Calculated properties

Q: What does DFT-r2SCAN give for Ca3Fe4Cu2As6 (C2/m)?
A: The ρ is 5.29 g/cm3, the cohesion energy is 3.89 eV atom⁻¹ and the electronic DOS g(EF) is 0.295 per eV per atom.